r2SCAN+rVV10 run on Rb3KCaCl6 (space group R-3c) finished: mean Bader basin volume (Rb) = 27.8 Å³, mean Bader basin volume (K) = 20.9 Å³, mean Bader basin volume (Ca) = 12.7 Å³, mean Bader basin volume (Cl) = 35.4 Å³
r2SCAN meta-GGA run on CaCu2Al2 (space group I4/mmm) finished: mean Bader basin volume (Ca) = 13.8 Å³, mean Bader basin volume (Cu) = 25.1 Å³, mean Bader basin volume (Al) = 12.2 Å³
r2SCAN meta-GGA run on Zr2Ir2Au (space group P4/mbm) finished: mean Bader basin volume (Zr) = 12.6 Å³, mean Bader basin volume (Ir) = 21.9 Å³, mean Bader basin volume (Au) = 22.6 Å³
r2SCAN meta-GGA run on LaPtAuIn (space group F-43m) finished: mean Bader basin volume (La) = 19.5 Å³, mean Bader basin volume (Pt) = 25.8 Å³, mean Bader basin volume (Au) = 24.5 Å³, mean Bader basin volume (In) = 19.8 Å³
r2SCAN meta-GGA run on Ni4Sb3Se5 (space group R3) finished: mean Bader basin volume (Ni) = 12.2 Å³, mean Bader basin volume (Sb) = 21.6 Å³, mean Bader basin volume (Se) = 21.6 Å³
r2SCAN meta-GGA run on Mg2NbPt3Bi3 (space group Cc) finished: mean Bader basin volume (Mg) = 6.5 Å³, mean Bader basin volume (Nb) = 16.0 Å³, mean Bader basin volume (Pt) = 28.7 Å³, mean Bader basin volume (Bi) = 28.3 Å³
r2SCAN meta-GGA run on MoRh2Pd (space group Pmmn) finished: mean Bader basin volume (Mo) = 12.9 Å³, mean Bader basin volume (Rh) = 14.8 Å³, mean Bader basin volume (Pd) = 14.6 Å³
r2SCAN meta-GGA run on Ga2GeO5 (space group Pnnm) finished: mean Bader basin volume (Ga) = 7.6 Å³, mean Bader basin volume (Ge) = 7.6 Å³, mean Bader basin volume (O) = 14.3 Å³
r2SCAN meta-GGA run on LaNiC (space group P-1) finished: mean Bader basin volume (La) = 22.0 Å³, mean Bader basin volume (Ni) = 18.2 Å³, mean Bader basin volume (C) = 12.7 Å³
r2SCAN+rVV10 run on Rb2CaPbSb2 (space group Ibam) finished: mean Bader basin volume (Rb) = 33.8 Å³, mean Bader basin volume (Ca) = 16.8 Å³, mean Bader basin volume (Pb) = 34.0 Å³, mean Bader basin volume (Sb) = 60.6 Å³
r2SCAN+rVV10 run on Hg3SnTe2F6 (space group P-3m1) finished: mean Bader basin volume (Hg) = 28.4 Å³, mean Bader basin volume (Sn) = 9.3 Å³, mean Bader basin volume (Te) = 32.2 Å³, mean Bader basin volume (F) = 15.5 Å³
r2SCAN meta-GGA run on cubic antiperovskite Ca3GeO (space group Pm-3m) finished: mean Bader basin volume (Ca) = 14.1 Å³, mean Bader basin volume (Ge) = 46.6 Å³, mean Bader basin volume (O) = 15.1 Å³